Computed values

With r2SCAN+rVV10, we obtain for the reaction NH3 → NH2* + H* (dissociative adsorption) on clean (111) surface of Ni (surface cell area 0.83 nm²) a q_Bader of the reacting Ni atom at the TS of 0.15 e, a q_Bader of the reacting N atom at the TS of -1.06 e and a q_Bader of the reacting H atom at the TS of 0.09 e.